First-principles data

crystal; space group; method; remark; result
ordered RbCd0.5Zn0.5F3; Fm-3m; DFT-PBEsol; doubtful; directional harmonic mean hole mass ⟨1/mh*⟩⁻¹ 1.043 m₀
Pb2ZnSSe2; P3m1; DFT-r2SCAN; -; directional harmonic mean hole mass ⟨1/mh*⟩⁻¹ 0.920 m₀
LiGaSe2; P-4m2; vdW-DF-C09; doubtful; directional harmonic mean hole mass ⟨1/mh*⟩⁻¹ 0.453 m₀
LaYV2O8; I-4m2; DFT-PBEsol; doubtful; directional harmonic mean hole mass ⟨1/mh*⟩⁻¹ 1.515 m₀
BiGaO3; R-3; r2SCAN+D3(BJ); -; directional harmonic mean hole mass ⟨1/mh*⟩⁻¹ 1.511 m₀
Ba2PtSe; R-3m; DFT-PBEsol; -; "directional harmonic mean hole mass ⟨1/mh*⟩⁻¹ 0.280 m₀; isotropic shear modulus μ (Hill approximation) 20.53 GPa; VRH Young's modulus 52.89 GPa; elastic stiffness c11 67.66 GPa; elastic stiffness c12 24.45 GPa"
TaBiO5; P4/n; optB88-vdW; -; directional harmonic mean hole mass ⟨1/mh*⟩⁻¹ 1.893 m₀
Hf3PtS3Se5; P3m1; DFT (LDA); doubtful: the gap is so narrow that the bands may be inverted; directional harmonic mean hole mass ⟨1/mh*⟩⁻¹ 0.252 m₀
In3AlSb2As2; Pmm2; DFT-r2SCAN; doubtful: the gap is so narrow that the bands may be inverted; directional harmonic mean hole mass ⟨1/mh*⟩⁻¹ 0.062 m₀
K2HfF4Cl2; C2/m; r2SCAN+SOC; doubtful; directional harmonic mean hole mass ⟨1/mh*⟩⁻¹ 7.255 m₀
Cs2K3LiF6; C2; DFT-r2SCAN; doubtful; directional harmonic mean hole mass ⟨1/mh*⟩⁻¹ 3.389 m₀
ordered Cs2ZnSn0.5Si0.5; Amm2; HISS; -; "directional harmonic mean hole mass ⟨1/mh*⟩⁻¹ 0.770 m₀; isotropic shear modulus μ (Hill approximation) 4.62 GPa; VRH Young's modulus 12.37 GPa; max. Γ phonon freq. (computed cell) 334.8 cm^-1; E_mix (ref. Cs2ZnSi and Cs2ZnSn, both Cmcm) -2.316 meV/atom; Hill-averaged Poisson ratio 0.339"